Computed values

Calculations on zirconium on the gallium site in cubic gallium(III) phosphide (charge -1, spin 1, about Td symmetry, nucleus: P with 4 Ga at 2.35 to 2.36 Å, 5.98 Å from the atom with the most spin, mean of 12 alike) with r2SCAN on HSE06 geometries (remark: the isotropic part lacks core polarization) yield an isotropic ³¹P hyperfine coupling constant of 7.88 MHz and a dipolar ³¹P hyperfine coupling T (A∥ = A_iso + 2T) of 0.83 MHz.
With transition-state theory on r2SCAN+rVV10, we obtain for the reaction Si-H* + Mn(iPr-amd)2 → Si-Mn(iPr-amd)* + HiPr-amd (ligand exchange on a hydrogen-ended surface; iPr-amd = N,N'-diisopropylacetamidinato) on H-passivated Si(100)-(2×1), each dimer atom bonded to one H (1.18 nm² cell) (remark: not checked against measurements; crowded by its periodic images; the products lie above the transition state) a log10 k (s⁻¹) for barrier crossing from the adsorbed state, 100 °C of 6.5, a log10 k (s⁻¹) for barrier crossing from the adsorbed state, 200 °C of 7.8, a log10 k (s⁻¹) for barrier crossing from the adsorbed state, 300 °C of 8.7 and a log10 k (s⁻¹) for barrier crossing from the adsorbed state, 400 °C of 9.3.
Calculations on the reaction N-SiH2(NEt2)* + NH2 → N-SiH2(NEtCHMe)* + NH3 (hydrogen abstraction by a radical; following N-H* + SiH2(NEt2)2 → N-SiH2(NEt2)* + HNEt2; the grafted Si is bonded to one NH of the surface) on β-phase Si3N4(0001) at coverages of 6.0 NH2 nm⁻² and 6.0 NH nm⁻² (1.50 nm² cell) with RPBE//r2SCAN+rVV10 (remark: not checked against measurements; no other adsorption site was searched) yield an adsorption energy E_ads of the reactant (negative = exothermic) of -0.06 eV.
Calculations on the reaction Al(acac)(CH3)2* → Al(acac)(CH3)* + CH3* on Al/Ru-terminated RuAl(110) (acac: acetylacetonate) with RPBE//rev-vdW-DF2 yield an ETS − EIS, with the adsorbed reactant as initial state of 0.05 eV and an energy of the activated complex relative to the reactant in the gas phase of 0.10 eV.
Calculations on the V_Al–P complex in AlMo3 (Pm-3n) (P next to 12 Mo) with RPBE on rescaled r2SCAN geometries (remark: not checked against measurements) yield a vacancy trapping energy of interstitial phosphorus neglecting zero-point energy (positive when trapping is favorable) of 7.33 eV and a trapping energy of interstitial phosphorus at the vacancy (positive if trapping is favourable, including r2SCAN zero-point energy) of 7.36 eV.
Calculations on an In atom (with a share of the trapped electrons; neighbours O at 2.14, 2.22, 2.23 and 2.26 Å; nearest metal Zn at 2.63 Å; 4.28 Å from the defect) at interstitial H (charge -1; as a hydroxyl; nearest metals Zn at 2.3 Å, Zn at 2.7 Å, Zn at 2.7 Å, Ga at 2.8 Å and In at 2.8 Å) in amorphous multicomponent oxide with In, Ga and Zn cations in a mole ratio of 1:1:4 with HSE06 ΔSCF on r2SCAN geometries (remark: not checked against measurements; a learned potential made the glass; metals trap two of the electrons, and in HSE06 such forms are almost never as stable as charge +1; includes a lasting rearrangement of the glass; without the cell's charged background, about 0.2 eV higher per unit of positive charge) yield a XPS chemical shift ΔEb of the In 3d level relative to its mean in the defect-free film of -0.41 eV.
Calculations on a Zn atom (bonded to 4 O; 2.56 Å from the defect) at an O vacancy holding two H (charge +2; as one H on metal and a hydroxyl; the missing O was bonded to 2 Ga and 1 Zn; nearest metals Ga at 1.8 Å, Ga at 1.9 Å, Zn at 2.6 Å, Ga at 2.9 Å and Ga at 3.7 Å) in amorphous multicomponent oxide with In, Ga and Zn cations in a mole ratio of 1:4:1 with LAK on r2SCAN geometries (remark: such values missed their lab check; a learned potential made the glass) yield a C_Q(⁶⁷Zn) of 26.6 MHz.
With DD-PBE0 on HSE06 geometries, we obtain for tin on the hafnium site next to tungsten on the hafnium site in monoclinic hafnia (charge +1, spin 1/2, about C1 symmetry, nucleus: Sn with 6 O at 2.02 to 2.17 Å, part of the defect, 3.65 Å from the atom with the most spin) (remark: the isotropic part lacks core polarization) an a_iso(¹¹⁹Sn) of -86.8 MHz and an anisotropic part (A∥ − a)/2 of the ¹¹⁹Sn hyperfine interaction of -2.40 MHz.
With r2SCAN molecular dynamics, we obtain for the recoil ejection of SiHF from the surface of Si0.5Ge0.5(100)(2×1) with one H at each end of every dimer, after taking up 3.3 × 10¹⁴ HF/cm² (kick along the outward normal to the group SiHF as a whole, which has 2 Si-Ge bonds to the surface and whose Si lies 3.13 Å below the highest atom, 1.22 nm² cell at 0 K, one trajectory after a recoil of 5.479 eV) a SiHF displacement along the outward normal at t = 212.54 fs of 3.5 angstrom, a SiHF displacement along the outward normal at t = 275.54 fs of 4.01 angstrom and a SiHF displacement along the outward normal at t = 340.04 fs of 4.5 angstrom.
Calculations on (0001)-oriented wurtzite Ga0.67Sc0.33N between shorted (111)-oriented silver electrodes (8 cation planes thick, ordered alloy with zigzag chains of the rarer cation, fcc Ag strained to fit the film, abrupt single-domain model) with PBEsol on r2SCAN+rVV10 geometries (remark: the same calculation in r2SCAN+rVV10 missed its lab check; includes any change in the interface's bonding) yield a change in electron Schottky barrier height on polarization reversal (P away from minus toward the electrode) of 0.71 eV.
With r2SCAN ΔSCF, we obtain for an In atom (with a share of the trapped electrons; neighbours O at 2.14, 2.26, 2.28, 2.34 and 2.39 Å; nearest metal In at 2.86 Å; 2.01 Å from the defect) at an O vacancy holding one H (charge -1; as H on metal; the missing O was bonded to 3 In and 1 Zn; nearest metals In at 2.0 Å, In at 2.0 Å, Zn at 2.3 Å, In at 2.5 Å and In at 3.7 Å) in amorphous multicomponent oxide with In, Ga and Zn cations in a mole ratio of 5:1:3 (remark: not checked against measurements; a learned potential made the glass; it may ionize in a larger cell; metals trap two of the electrons, and in HSE06 such forms are almost never as stable as charge +1; without the cell's charged background, about 0.2 eV higher per unit of positive charge) a XPS chemical shift ΔEb of the In 3d level relative to its mean in the defect-free film of -0.51 eV.
With r2SCAN meta-GGA, we obtain for silicon on the tin site in rutile stannic oxide (P4_2/mnm) (net spin 1 μB at charge +1 and 0 μB at charge 0) (remark: one charge would lose its carrier to a band) a configuration-coordinate difference ΔQ between the q = +1 and q = 0 equilibrium geometries of 0.75 amu^½ Å and a maximum atomic displacement between charge states +1 and 0 of 0.02 angstrom.